Crystal  Symmetry  System  Method  Remark  Result  measured
Ga3N2As  P3m1  -  HSE06 hybrid DFT  -  lowest zone-center optical phonon frequency (negative if imaginary) 69.46 cm⁻¹  -
Fe2Co2PtNi  P4/mmm  -  HSE06 hybrid DFT  -  formation energy per atom -0.32 eV per atom  -
rhombohedral MgAl2GeO6  R3  -  SevenNet-0+D3(BJ) (machine-learned potential)  -  elastic stiffness coefficient c44 105.0 GPa; Poisson's ratio (Voigt–Reuss–Hill average) 0.268; isotropic aggregate VP 8.952 km s⁻¹; polycrystalline transverse sound velocity 5.040 km s⁻¹; θD^el 798.3 K  -
YC2  Cmmm  -  DFT (PBEsol)  doubtful: the cells may differ in a second way, such as a distortion that only some of them made, so their differences needn't come from the stated change  N(E) within ~0.4 eV of EF 0.295 states/eV per atom; highest zone-center phonon frequency of the computed cell 1040 cm⁻¹  -
ZrW2S6  C2/m  -  rVV10  -  lowest zone-center optical phonon frequency (negative if imaginary) 49.86 cm⁻¹  -
LiBSe2  I-42d  -  BLYP  -  V/N 18.9 Å³ per atom  -
rhombohedral Ge3Si4  R-3m  -  r2SCAN meta-GGA  -  lowest zone-center optical phonon frequency (negative if imaginary) 49.86 cm⁻¹; average lattice thermal conductivity at 300 K 76.21 W m⁻¹ K⁻¹; in-plane (⊥ c) lattice thermal conductivity at 300 K 84.11 W m⁻¹ K⁻¹; phonon thermal conductivity along the c-axis at 300 K 60.41 W m⁻¹ K⁻¹; mean phonon thermal conductivity κph at 300 K, excluding phonon-isotope scattering 89.10 W m⁻¹ K⁻¹  -
Ni2Ag2Zn  I4/mmm  -  HSE06 hybrid DFT  -  N(E) within ~0.2 eV of EF 0.250 states/eV per atom; Hill-averaged shear modulus GH 47.94 GPa; Hill-averaged Young's modulus 127.2 GPa; elastic stiffness coefficient c11 176.6 GPa; elastic stiffness coefficient c12 84.63 GPa; elastic stiffness coefficient c13 107.9 GPa  -
trigonal Ti2CN4  P-3m1  -  r2SCAN meta-GGA  -  theoretical density 3.692 g/cm³; average nearest-neighbor distance 1.646 angstrom; lattice parameter a 3.303 angstrom; unit-cell parameter c 7.796 angstrom; average Ti-site bond length (4 nearest neighbors) 1.986 angstrom  -
CoAl3  P4/mmm  on the lattice of TiAl3  HSE06 hybrid DFT  -  computed bandgap 0.00 eV  -
monoclinic SrZnPtO4  P2/m  -  MACE-MPA-0 (machine-learned potential)  -  Hill-averaged shear modulus GH 38.37 GPa; Hill-averaged Young's modulus 102.1 GPa; highest zone-center phonon frequency of the computed cell 499.9 cm⁻¹; E_mix (ref. Zn2PtO4 and Sr2PtO4, both Cmmm) -27.36 meV atom⁻¹; Poisson's ratio (Voigt–Reuss–Hill average) 0.331; isotropic aggregate VP 4.689 km s⁻¹  -
orthorhombic SnGeMo2O8  Imm2  -  SCAN  not the ground state; doubtful: it includes the strain energy of another functional's geometry  E_mix (ref. SnMoO4 and GeMoO4, both I41md) 6.585 meV atom⁻¹  -
hexagonal KAlPH  P6_3mc  -  DFT (PBEsol)  -  lowest zone-center optical phonon frequency (negative if imaginary) 80.26 cm⁻¹; mean clamped-ion dielectric constant 5.497; isotropically averaged refractive index n(λ → ∞) 2.345; optical anisotropy Δn (ne − no) -0.417  -
trigonal SrLaZn2Sb2  P-3m1  -  DFT-LDA  -  formation energy per atom -0.71 eV per atom  -
PtAu3  C2/m  +1.2% biaxial strain in the (001) plane  DFT (PBEsol)  -  N(E) within ~0.2 eV of EF 0.395 states/eV per atom; average vF 7.633 10⁵ m/s; elastic strain energy 1.606 meV atom⁻¹; mean biaxial stress (tension positive) 1.422 GPa  -
trigonal Pt3TeS2Se3  P3m1  -  r2SCAN+D3(BJ)  -  N(E) within ~0.2 eV of EF 0.140 states/eV per atom  -
orthorhombic Ga2AlP2As  Imm2  -  r2SCAN meta-GGA  -  lattice parameter a 3.909 angstrom; unit cell dimension b 11.73 angstrom; unit-cell parameter c 5.529 angstrom; theoretical density 3.973 g/cm³; average nearest-neighbor distance 2.376 angstrom  -
tetragonal MgBeSn2P4  I-4  -  PET-OMAD-S (machine-learned potential)  -  bulk modulus K 66 GPa  -
rhombohedral CsIrS2  R-3m  -  CAM-B3LYP  -  computed lowest direct band-gap energy E_dir 5.448 eV  -
tetragonal NiAu2Zn3  P4/mmm  -  r2SCAN meta-GGA  -  formation energy per atom -0.21 eV per atom  -
orthorhombic La2Y2O4TeSe  Amm2  +2% biaxial strain in the (001) plane  r2SCAN+SOC  -  computed bandgap 2.33 eV  -
InGaSSe  R3m  -  HSE06+D3(BJ)  -  computed lowest direct band-gap energy E_dir 1.522 eV  -
tetragonal Ti4W  I4/m  -  r2SCAN+rVV10  -  N(E) within ~0.2 eV of EF 1.516 states/eV per atom  -
WRu3C4  R3m  -  mBEEF  -  V/N 11.7 Å³ per atom  -
SrZnCdF6  P312  -  HSE06 hybrid DFT  -  computed lowest direct band-gap energy E_dir 6.730 eV  -
In5GaP4Sb2  C222  -0.5% uniaxial strain along [010]  HSE06 hybrid DFT  -  lowest zone-center optical phonon frequency (negative if imaginary) 49.06 cm⁻¹  -
rhombohedral LaGaO3  R-3c  at 10 GPa  r2SCAN meta-GGA  -  lowest zone-center optical phonon frequency (negative if imaginary) 37.36 cm⁻¹; average lattice thermal conductivity at 300 K 4.470 W m⁻¹ K⁻¹; in-plane (⊥ c) lattice thermal conductivity at 300 K 3.999 W m⁻¹ K⁻¹; phonon thermal conductivity along the c-axis at 300 K 5.411 W m⁻¹ K⁻¹; mean phonon thermal conductivity κph at 300 K, excluding phonon-isotope scattering 4.484 W m⁻¹ K⁻¹  -
rhombohedral LaAlB2O6  R-3  -  SevenNet-0 (machine-learned potential)  -  V/N 10.7 Å³ per atom  -
rhombohedral ordered Mg0.75Zn0.25O  R-3m  +1.6% uniaxial strain along [1-100]  rSCAN  -  computed lowest direct band-gap energy E_dir 4.031 eV  -
monoclinic CdBiO2Cl  P2_1/m  -  r2SCAN meta-GGA  without LO-TO splitting  ω_max(Γ) 566 cm⁻¹  -
tetragonal ordered Mg0.5Zn0.5O  I-42d  -  r2SCAN meta-GGA  -  computed bandgap 2.57 eV  Mg0.5Zn0.5O (alloy): band gap = 4.5 eV (film)
monoclinic LuYTa2O8  P2  -  DD-RSH-CAM+SOC  -  computed lowest direct band-gap energy E_dir 7.448 eV  -